- MgReN<sub>3</sub> (C2/c): r2SCAN meta-GGA shear modulus 33 GPa, modulus of elasticity in tension 89 GPa
- Mn<sub>2</sub>Fe<sub>2</sub>Rh<sub>2</sub>AlB<sub>2</sub> (Cmmm): r2SCAN meta-GGA shear modulus 120 GPa, modulus of elasticity in tension 303 GPa
- ScV2O6 (Cm): r²SCAN+U shear modulus 33 GPa, modulus of elasticity in tension 80 GPa
- TiNi<sub>3</sub> (R-3m): r2SCAN meta-GGA shear modulus 102 GPa, modulus of elasticity in tension 264 GPa
- Ga2V2S5 (R3m): r2SCAN meta-GGA shear modulus 20 GPa, modulus of elasticity in tension 50 GPa
- LuCr<sub>2</sub>Mo<sub>5</sub>O<sub>12</sub> (P1): r²SCAN+U shear modulus 73 GPa, modulus of elasticity in tension 194 GPa
- Sc<sub>2</sub>Sn (P-62m): r2SCAN meta-GGA shear modulus 36 GPa, modulus of elasticity in tension 93 GPa
- VMnCoGa (F-43m): r2SCAN meta-GGA shear modulus 88 GPa, modulus of elasticity in tension 199 GPa
- Pb<sub>6</sub>Se<sub>5</sub> (C2/m): r²SCAN+rVV10 shear modulus 17 GPa, modulus of elasticity in tension 46 GPa
- Li2Pd2H (Cmce): GGA-PBEsol shear modulus 32 GPa, modulus of elasticity in tension 84 GPa
- TlGaSe<sub>2</sub> (I-4m2): r²SCAN+rVV10 shear modulus 20 GPa, modulus of elasticity in tension 53 GPa
- Lu<sub>2</sub>Ta<sub>3</sub>ReRu<sub>8</sub>OsSn<sub>5</sub> (I-4m2): r2SCAN meta-GGA shear modulus 118 GPa, modulus of elasticity in tension 301 GPa
- Mn<sub>2</sub>Pt (I4<sub>1</sub>/amd): r2SCAN meta-GGA shear modulus 77 GPa, modulus of elasticity in tension 195 GPa
- MgPdTe (F-43m): r²SCAN+rVV10 shear modulus 25 GPa, modulus of elasticity in tension 68 GPa
- CuAlCrO4 (C2/c): r²SCAN+U shear modulus 88 GPa, modulus of elasticity in tension 229 GPa
- Mo<sub>2</sub>GaB<sub>2</sub> (Cmmm): r2SCAN meta-GGA shear modulus 89.7 GPa, modulus of elasticity in tension 240 GPa